Computed values

Within HSE06 on r2SCAN geometries, an In atom (neighbours O at 2.07, 2.08, 2.16, 2.21 and 2.29 Å; nearest metal Zn at 3.01 Å; 4.02 Å from the defect) at an O vacancy (charge +1; the missing O was bonded to 2 In and 2 Zn; nearest metals Zn at 1.9 Å, In at 2.1 Å, In at 2.4 Å, Ga at 3.0 Å and Zn at 3.4 Å) in InGaZnO4 (amorphous) (remark: not checked against measurements; a learned potential made the glass; it may ionize in a larger cell; this method's Ga and In couplings were 30 to 70% too small in two measured radicals; the isotropic part lacks core polarization; this form is never the stable one in HSE06) is found to have an isotropic hyperfine constant A_iso of ¹¹⁵In of 141 MHz, a smallest-magnitude principal value of the ¹¹⁵In hyperfine tensor of 140 MHz, a ¹¹⁵In HFCC (intermediate-magnitude principal component) of 141 MHz and a principal value of A(¹¹⁵In) with the largest magnitude of 143 MHz.